Task: estimate the RPBE//r2SCAN+rVV10 result for the etch step (*Si)3Si• + CCl4(g) → (*Si)3SiCl + CCl3(g) (the dangling bond taking Cl from CCl4) on F-terminated Si(111) with one F per top-layer Si atom (1.15 nm² cell) (remark: not checked against measurements).
Answer: adsorption energy E_ads prior to reaction, with negative values for exothermic adsorption 0.29 eV, ΔE_rxn (separated reactants → separated products) -1.18 eV, ΔE from separated reactants to adsorbed products, prior to desorption -1.02 eV and desorption energy of the product molecule -0.15 eV

Q: What does r2SCAN+rVV10 give for the reaction O-HfCl3* + OH → O-HfCl2(OH)* + Cl (ligand's substitution by a radical; following O-H* + HfCl4 → O-HfCl3* + HCl; the grafted Hf is bonded to one O and one OH of the surface) on hydroxylated (101) surface of α-cristobalite SiO2, 4.9 OH nm⁻², all single silanols (1.63 nm² cell) (remark: not checked against measurements; an electron probably moves on adsorption; the surface has already gained unpaired spins)?
A: The E_ads of the unreacted molecule (negative = bound) is -1.40 eV.